Task: estimate the PET-OMat-S (machine-learned potential) result for a (1 0 0)-oriented CrRu3 surface in Imm2 (5.3 Å film).
Answer: surface formation energy 2.93 J m⁻²

Q: What does HSE12s+SOC give for a two-dimensional (2D) nanosheet of Sb2AsSe2 in C2/m (1 layer)?
A: The calculated lowest direct bandgap is 1.220 eV.

Q: What does TM give for HfNiGe in P6_3mc?
A: The electronic density of states near the Fermi level (within about 0.2 eV) is 0.246 states/eV per atom.

Task: estimate the HSE06 result for the Sb_{Se} defect (site 2 of 5) in ordered Cd0.5Zn0.5S0.375Se0.625 in P3m1 (1 in 15).
Answer: calculated largest eigenvalue gap in the neighborhood of the Fermi level 0.869 eV and calculated energy of the lowest unoccupied state relative to the highest occupied state 0.000 eV

Q: What does PBEsol give for the Si_{P} defect in hexagonal Cu3P (1 in 6)?
A: The electronic density of states near the Fermi level (within about 0.4 eV) is 0.176 states/eV per atom.

Q: What does PBEsol give for a (1 0 1)-oriented Mg5Ni surface in P4/mmm (9.0 Å film)?
A: The surface formation energy is 0.90 J m⁻².

Task: estimate the optB88-vdW result for the neutral V_{Pd} defect in MgPdGa in P-6m2 (36-atom cell).
Answer: electronic density of states near the Fermi level (within about 0.4 eV) 0.343 states/eV per atom

Task: estimate the revPBE0 result for the neutral V_{O} defect (3-fold site) in Cs2ZrO3 in Cmcm (36-atom cell).
Answer: calculated largest eigenvalue gap in the neighborhood of the Fermi level 3.291 eV and calculated energy of the lowest unoccupied state relative to the highest occupied state 2.807 eV

Task: estimate the r2SCAN result for a (1 0 0)-oriented LaCN2F surface in Cmcm (5.8 Å film).
Answer: VBM depth below vacuum 4.92 eV

Task: estimate the WC result for SrAu3Si2 in C2/m.
Answer: electronic density of states near the Fermi level (within about 0.4 eV) 0.375 states/eV per atom

Q: What does r2SCAN give for a (11-20)-oriented Ti4AuAsN2 surface in P-6m2 (6.1 Å film)?
A: The electronic density of states near the Fermi level (within about 0.2 eV) is 0.552 states/eV per atom.

Task: estimate the HSE06 result for the (010) surface of SnGeTe2 in Cm (6.4 Å film).
Answer: calculated lowest direct bandgap 0.856 eV

Task: estimate the r2SCAN result for the (0001) surface of Ta2NbCo9 in R-3m (12.3 Å film).
Answer: total magnetic moment per atom 0.54 μB/atom

Task: estimate the r2SCAN result for Mg4SnSe2STe2 in Pm.
Answer: mean atomic volume 23.5 A^3/atom

Task: estimate the PBEsol result for the W_{Gd} defect in M-GdTaO4 (1 in 4).
Answer: M_tot per cell 24 μ_B and largest atomic spin magnetic moment 6.870 μ_B

Q: What does PBEsol give for the (0001) surface of Mn3Co in P63/mmc (3.9 Å film)?
A: The electronic density of states near the Fermi level (within about 0.2 eV) is 1.425 states/eV per atom.

Q: What does r2SCAN give for ordered Mg0.5Zn0.5Sc in P4mm?
A: The calculated VBM–CBM gap is 0.00 eV.

Q: What does r2SCAN give for Sr2Au7Zn in P-4m2?
A: The unit-cell edge length a is 4.163 Å and the unit-cell edge length c is 12.79 Å.

Task: estimate the HSE06 result for the neutral V_{Ag} defect (site 2 of 2) in Au2Ag3 in C2/m (30-atom cell).
Answer: electronic density of states near the Fermi level (within about 0.4 eV) 0.215 states/eV per atom

Q: What does PBEsol give for a (1 0 0)-oriented ZrCoBC surface in P4/nmm (5.0 Å film)?
A: The electronic density of states near the Fermi level (within about 0.2 eV) is 0.733 states/eV per atom.

Q: What does PBEsol give for ordered SrMg0.5Zn0.5Bi2 in I-4m2?
A: The lowest q = 0 optical phonon frequency ν_opt (minus sign if imaginary) is 27.82 cm-1.

Task: estimate the LDA result for Mg4Au2Zn in R-3m.
Answer: electronic density of states near the Fermi level (within about 0.4 eV) 0.279 states/eV per atom

Task: estimate the HSE06 result for Ag4Al3 in Immm (remark: doubtful: it includes the strain energy of another functional's geometry).
Answer: E_f -0.06 eV/atom

Task: estimate the HSE06 result for YGa4Al in Pmma.
Answer: electronic density of states near the Fermi level (within about 0.4 eV) 0.310 states/eV per atom

Q: What does r2SCAN give for the neutral V_{Au} defect (next to 3 Au, 3 In and 5 Ni) in PdNi3Au3In3 in P3m1 (30-atom cell)?
A: The electronic density of states near the Fermi level (within about 0.4 eV) is 0.561 states/eV per atom.

Q: What does PBEsol give for CsCuF3 in I4/mcm (remark: without LO-TO splitting)?
A: The maximum zone-center phonon frequency (no LO-TO splitting) is 531 cm-1.

Task: estimate the HSE06 result for a (0 1 0)-oriented HfRuSi surface in Pnma (4.0 Å film).
Answer: calculated VBM–CBM gap 0.00 eV

Q: What does HISS+SOC give for a (0 0 1)-oriented Ca2LaSbO6 surface in P2_1/c (8.2 Å film) (remark: doubtful: the cells may differ in a second way, such as a distortion that only some of them made, so their differences needn't come from the stated change)?
A: The VBM depth below vacuum is 6.26 eV.

Q: What does HSE06 give for Cd4Al6O12Te in I-43m?
A: The calculated largest eigenvalue gap in the neighborhood of the Fermi level is 3.870 eV and the calculated energy of the lowest unoccupied state relative to the highest occupied state is 3.870 eV.

Task: estimate the HSE06 result for RhPS in P2_13.
Answer: calculated VBM–CBM gap 2.30 eV

Q: What does r2SCAN give for the neutral Hf_{Cr} defect (site 1 of 3) in CrHfCN in P3m1 (48-atom cell)?
A: The average outward breathing displacement of the defect's nearest neighbours is 0.048 Å and the largest atomic shift in the host crystal is 0.101 Å.

Q: What does r2SCAN+rVV10 give for the neutral V_{Co} defect (next to 12 Co) in Co7Cu in Fm-3m (32-atom cell)?
A: The electronic density of states near the Fermi level (within about 0.4 eV) is 0.845 states/eV per atom, the spin polarisation near the Fermi level is -71.19 % and the largest atomic spin magnetic moment is 1.979 μ_B.